Computed values

According to Stillinger-Weber (force field), Zn2SSe (R3m) (at 3 GPa) has an enthalpy relative to the P3m1 phase of 4.15 meV atom⁻¹.
According to PBE, ScBN2 (Pna2_1, orthorhombic) (external pressure of 5 GPa) has an enthalpy relative to the P3m1 phase of -482.2 meV atom⁻¹.